Computed values

ScMo$_2$B$_4$ (Immm, No. 71)
functional: r2SCAN, from the Fermi surface
mean intraband plasma frequency: 4.44 eV

NaLi$_2$PtH$_3$ (P4/mmm, No. 123)
functional: PBEsol, from the Fermi surface
mean intraband plasma frequency: 3.40 eV

InTi$_4$N$_3$ (R$\bar{3}$m, No. 166)
functional: r2SCAN, from the Fermi surface
mean intraband plasma frequency: 2.12 eV

Nb2CSb2 (P-3m1)
functional: r2SCAN+rVV10, from the Fermi surface
mean intraband plasma frequency: 4.95 eV

Y$_3$Rh$_7$Si$_2$ (R$\bar{3}$m, No. 166)
functional: r2SCAN+rVV10, from the Fermi surface
mean intraband plasma frequency: 2.56 eV

La4Pt2Au (I-42d)
functional: r2SCAN, from the Fermi surface
mean intraband plasma frequency: 1.69 eV

D022 TiAl$_3$ (I4/mmm, No. 139)
functional: r2SCAN, from the Fermi surface
mean intraband plasma frequency: 4.41 eV

MnRuAs (P$\bar{6}$2m, No. 189)
functional: r2SCAN, from the Fermi surface
mean intraband plasma frequency: 2.89 eV

K2PtH5 (P4/mmm)
functional: r2SCAN+rVV10, from the Fermi surface
mean intraband plasma frequency: 3.51 eV

Lu$_3$Y$_2$Ge$_3$ (P6$_3$/mcm, No. 193)
functional: r2SCAN, from the Fermi surface
mean intraband plasma frequency: 1.73 eV

BaCaAs (I4/mmm)
functional: r2SCAN+rVV10, from the Fermi surface
mean intraband plasma frequency: 1.48 eV

ZrNbTlC (P$\bar{6}$m2, No. 187)
functional: r2SCAN, from the Fermi surface
mean intraband plasma frequency: 2.83 eV